Calculated properties

Q: What does r²SCAN give for Ba3Ir6KO19 in R3?
A: The net magnetization is 0.00 μ_B/atom.

Task: estimate the r²SCAN result for F20H7LiN4Sc8 in P1.
Answer: net magnetization 0.00 μ_B/atom

Task: estimate the r²SCAN result for 2H-niobium disulfide.
Answer: net magnetization 0.00 μ_B/atom

Q: What does r²SCAN give for CrO5Ti2 in Cmcm?
A: The net magnetization is 0.50 μ_B/atom.